{"formula": "SrMg2Rh2", "sg": "P4/mbm, #127", "case": "neutral vacancy on the Sr sublattice, 30 atoms per supercell", "xc": "DFT-PBEsol", "density of states within about 0.4 eV of the Fermi level [states/eV per atom]": 0.728}
{"formula": "Zr5BN4", "sg": "I4/m, #87", "case": "Ti substitutional on Zr (next to 1 B and 5 N), site fraction 1/15", "xc": "hybrid DFT (HSE06)", "substitution energy [eV]": 0.54}
{"formula": "Sc2MnRh3", "sg": "Cmmm, #65", "case": "(100) slab, 4.4 Å thick film", "xc": "DFT (LDA)", "density of states within about 0.2 eV of the Fermi level [states/eV per atom]": 0.596, "spin polarisation near the Fermi level [%]": -0.72, "largest spin moment on one atom [μB]": 3.950}
{"formula": "CoPd2Ge5Sb3", "sg": "P1, #1", "xc": "DFT (r2SCAN)", "volume [Å³ per atom]": 20.0}
{"formula": "In2SnSe", "sg": "I-42d, #122", "case": "(110) slab, 9.0 Å thick film", "xc": "TASK", "electron affinity [eV]": 3.29}
{"formula": "Sc2BiSbTe6", "sg": "Pm, #6", "xc": "DFT (LDA)", "remark": "doubtful: it includes the strain energy of another functional's geometry", "formation energy [eV per atom]": -0.67}
{"formula": "Zr2RuZn3", "sg": "R-3m", "case": "neutral Zn vacancy, 24-atom cell", "xc": "r2SCAN+SOC", "density of states within about 0.4 eV of the Fermi level [states/eV per atom]": 0.843}
{"formula": "SrLa5Au6", "sg": "Cmmm, #65", "case": "(100) slab, 7.9 Å thick film", "xc": "SG4", "work function [eV]": 2.69}
{"formula": "Ca3Mg3In2Ga", "case": "(10-10) film, about 14 Å thick (on the ordered crystal's own axes), with Li for the outermost Ca", "xc": "DFT (r2SCAN)", "remark": "doubtful", "density of states within about 0.2 eV of the Fermi level [states/eV per atom]": 0.436}
{"formula": "Ti2NbGe2", "sg": "P4/mbm, #127", "case": "(100) slab, 13.6 Å thick film", "xc": "hybrid DFT (HSE06)", "theoretical band gap [eV]": 0.00}
{"formula": "Zr2AsN", "sg": "P4/mmm, #123", "xc": "rev-vdW-DF2", "density of states within about 0.2 eV of the Fermi level [states/eV per atom]": 0.445, "mean Fermi velocity [10⁵ m/s]": 7.243}
{"formula": "BaMg6Ag4", "sg": "P-6m2, #187", "case": "Al substitutional on Mg (11-fold site), site fraction 1/18", "xc": "r2SCAN+SOC", "density of states within about 0.4 eV of the Fermi level [states/eV per atom]": 0.498}
{"formula": "ZrTa2WC4", "sg": "R3m", "xc": "r2SCAN+D3(BJ)-ATM", "density of states within about 0.2 eV of the Fermi level [states/eV per atom]": 0.303}
{"formula": "Ga7Te10", "sg": "R32, #155", "case": "Na substitutional on Ga (site 1 of 3), site fraction 1/14", "xc": "B3LYP", "theoretical widest gap near the Fermi level [eV]": 1.595, "theoretical gap between filled and empty levels [eV]": 1.595}
{"formula": "Hf4Zr2AlAs2", "sg": "Amm2", "xc": "hybrid DFT (HSE06)", "theoretical band gap [eV]": 0.00}
{"formula": "Sn2TeS6", "sg": "P-31m", "xc": "PET-OMat-S+D3(BJ) (machine-learned potential)", "shear modulus (Hill average) [GPa]": 18.13, "Young's modulus (Hill average) [GPa]": 45.42, "elastic constant C11 [GPa]": 107.3, "elastic constant C12 [GPa]": 32.15, "elastic constant C13 [GPa]": 13.10, "elastic constant C33 [GPa]": 23.42}
{"formula": "barite (BaSO4)", "xc": "DFT (r2SCAN)", "theoretical band gap [eV]": 7.02}
{"formula": "CaFe2C2", "sg": "Fddd", "xc": "DFT (r2SCAN)", "remark": "doubtful: it includes the strain energy of another functional's geometry", "formation energy [eV per atom]": -0.06}
{"formula": "ZrTa4C5", "sg": "I4/mmm, #139", "case": "W substitutional on Ta (site 2 of 2), site fraction 1/20", "xc": "r2SCAN+SOC", "density of states within about 0.4 eV of the Fermi level [states/eV per atom]": 0.287}
{"formula": "HfTiSe3Te", "sg": "P2_1/m, #11", "case": "In substitutional on Ti, site fraction 1/4", "xc": "r2SCAN+D3(BJ)", "substitution energy [eV]": 2.60}
{"formula": "InGaP2", "sg": "Cm", "case": "neutral In interstitial, 32-atom cell, from the pure elements", "xc": "MS-PBEl", "remark": "doubtful: it includes the strain energy of another functional's geometry", "formation energy [eV]": 4.17}
{"formula": "Zr3Ga3Al", "sg": "C2/m, #12", "case": "(001) slab, 12.6 Å thick film", "xc": "r2SCAN+D3(BJ)-ATM", "work function [eV]": 3.87}
{"formula": "Nb3VN4", "sg": "P3m1, #156", "case": "neutral vacancy on the N sublattice (site 3 of 4), 32 atoms per supercell", "xc": "DFT-PBEsol", "density of states within about 0.4 eV of the Fermi level [states/eV per atom]": 0.620}
{"formula": "CsRbSn2O3", "sg": "R-3m, #166", "case": "S substitutional on O, site fraction 1/12", "xc": "DFT (r2SCAN)", "lattice constant a [Å]": 6.239, "lattice constant c [Å]": 16.31, "mean distance from the doped site to its 2 nearest neighbours [Å]": 2.516, "change in volume per atom [%]": 5.038}